Computed values

## Pm-3m YB6(110) on Fm-3m AgCl(100)
r²SCAN+rVV10 results
shortest distance across: 2.22 Å
interface dipole: -1.17 eV

## Ti5Si3(0001) [P63/mcm]/MoTe2(0001) [P63/mmc]
r²SCAN+rVV10 results
shortest distance across: 2.68 Å
interface dipole: -1.77 eV